| compound | space group | case | experimental value | method | remark | result |
|---|---|---|---|---|---|---|
| Au12Bi3Sb | No. 42 | - | - | PBEsol | - | atomic volume 20.0 Å3/atom |
| Cd5SSeTe3 | No. 8 | (001)-plane biaxial strain: +1.5% | - | PBE0 | - | calculated energy gap 1.83 eV |
| MnCo4Pt | No. 10 | - | - | r2SCAN | - | magnetic moment 1.92 μ_B/atom |
| Hf2ZrTaW4Si4 | Amm2 | - | - | optB88-vdW | - | density of electronic states g(E) within roughly 0.4 eV on either side of the Fermi level 0.689 states/eV per atom |
| Mo3Si4C7 | No. 160 | 7.5 GPa | - | r2SCAN | - | volume change -3.074 % |
| ZnMn2TiO6 | No. 146 | (0001)-plane biaxial strain: -0.75% | - | r2SCAN | - | magnetic moment 0.20 μ_B/atom |
| In5AlP4Sb2 | No. 8 | ε_[010] = -0.5%, uniaxial | - | r2SCAN | doubtful: the gap is so narrow that the bands may be crossed or inverted | calculated energy gap 0.12 eV |
| FeRh3Al2 | No. 123 | (001)-plane biaxial strain: -0.8% | - | PBEsol | - | strain along the (001) plane normal 0.896 % |
| alpha-Y2Si2O7 | - | ε_[001] = +0.5%, uniaxial | - | rev-vdW-DF2 | - | calculated energy gap 4.83 eV |
| Ag8Ni | I4/mmm | - | - | vdW-DF-cx | - | density of electronic states g(E) within roughly 0.2 eV on either side of the Fermi level 0.341 states/eV per atom |
| Li3ScBi2 | P-3m1 | - | - | SevenNet-0 (machine-learned potential) | - | polycrystalline shear modulus in the Voigt-Reuss-Hill approximation 17.99 GPa; Young's modulus (Voigt–Reuss–Hill average) 47.20 GPa; elastic stiffness c11 76.91 GPa; elastic stiffness c12 32.89 GPa; elastic stiffness c13 24.94 GPa; elastic stiffness c33 60.82 GPa |
| IrRhZnAl | No. 93 | - | - | PET-OMAD-S (machine-learned potential) | - | polycrystalline shear modulus in the Voigt-Reuss-Hill approximation 100.2 GPa; Young's modulus (Voigt–Reuss–Hill average) 258.8 GPa; highest zone-center phonon frequency of the computed cell 363.9 1/cm; ΔE vs. F-43m order 3.324 meV per atom; Voigt-Reuss-Hill Poisson ratio ν_VRH 0.292; isotropic aggregate VP 5.293 km/s |
| CsTaAs2O8 | No. 12 | - | - | SevenNet-l3i5+D3(BJ) (machine-learned potential) | - | atomic volume 18.0 Å3/atom |
| K2CaH4 | I4/mmm | - | - | PET-MAD-S 1.6+D3(BJ) (machine-learned potential) | - | elastic stiffness c44 14.73 GPa; Voigt-Reuss-Hill Poisson ratio ν_VRH 0.175; isotropic aggregate VP 5.321 km/s; polycrystalline transverse sound velocity 3.341 km/s; θD from elastic constants 409.4 K |
| TiHf2NbO8 | Cm | - | - | SevenNet-l3i5 (machine-learned potential) | - | atomic volume 13.5 Å3/atom |
| Ta2Al3Ti2 | No. 166 | - | - | r²SCAN+SOC | - | density of electronic states g(E) within roughly 0.2 eV on either side of the Fermi level 0.846 states/eV per atom |
| NbPt4Se8Te2 | No. 156 | - | - | optB88-vdW | - | density of electronic states g(E) within roughly 0.4 eV on either side of the Fermi level 0.328 states/eV per atom |
| Mg4Au3In | No. 123 | - | - | PET-OMat-S (machine-learned potential) | without LO-TO splitting | highest-frequency Γ mode without LO–TO splitting 249 1/cm |
| Ni3Au2AgGa2 | No. 38 | - | - | r2SCAN | - | atomic volume 14.1 Å3/atom |
| Sr4WSnO8 | No. 123 | - | - | mBEEF | - | density of electronic states g(E) within roughly 0.4 eV on either side of the Fermi level 0.185 states/eV per atom |
| InAlTe2 | No. 8 | ε_[100] = -1.5%, uniaxial | - | GAM | doubtful: it relaxed to a cell whose proportions differ from the given one's by over 8% | atomic volume 39.0 Å3/atom |
| Nb2Cu3Ir | No. 194 | - | - | vdW-DF2 | - | density of electronic states g(E) within roughly 0.4 eV on either side of the Fermi level 0.897 states/eV per atom |
| Cr4Ru | No. 87 | biaxially strained by -3% in the (100) plane, cell otherwise fixed | - | r2SCAN | - | ⟨dNN⟩ 2.382 Å; shortest Ru–neighbor distance in the first coordination shell 2.492 Å; longest center-to-vertex distance in the Ru coordination polyhedron 2.762 Å |
| Mn3Fe2Co2 | No. 69 | 6 GPa | - | r2SCAN | doubtful: the run may have ended in a false, metastable or unconverged electronic or spin state | longest center-to-vertex distance in the Fe coordination polyhedron 2.870 Å; volume change -13.36 % |
| RbBe4As3 | P4/mmm | - | - | PBEsol | - | polycrystalline shear modulus in the Voigt-Reuss-Hill approximation 33.64 GPa; Young's modulus (Voigt–Reuss–Hill average) 81.97 GPa; elastic stiffness c11 137.5 GPa; elastic stiffness c12 6.26 GPa; elastic stiffness c13 21.96 GPa |
| GePb4C4Sn | I-4 | - | - | PET-OMat-S (machine-learned potential) | - | bulk elastic modulus 73 GPa |
| Zn2Cd2S2SeTe | No. 40 | - | - | HSE06 | - | strong-absorption onset (α = 10 μm⁻¹) 3.287 eV; reflectance R at λ = 589 nm 20.30 %; refractive index at 589 nm 2.635; absorption index k at 589 nm 0.111; refractive index at 193 nm 2.402; absorption index k at 193 nm 2.120 |
| CaCu2O2 | No. 141 | - | - | HSEsol | - | calculated minimum direct band gap 2.682 eV |
| wurtzite ZnTe | P63mc | - | ZnTe (cubic, F-43m): electron mass 0.122 m_e | PBEsol | - | conduction-band effective mass 0.09 m₀ |
| HfZrTiTe6 | Cm | -1% uniaxial strain along [010] | - | HSE06+D3(BJ) | - | density of electronic states g(E) within roughly 0.2 eV on either side of the Fermi level 0.161 states/eV per atom |
| Cd2CuC10N4O8H14Cl4 | P-1 | - | - | BEEF-vdW | - | maximum local spin moment 0.591 Bohr magnetons |
| LaPd | Pnma | - | LaPd (Cmcm): formation enthalpy -150 kJ/mol (298 K, high temperature calorimetry) | r2SCAN | - | formation enthalpy -0.86 eV per atom |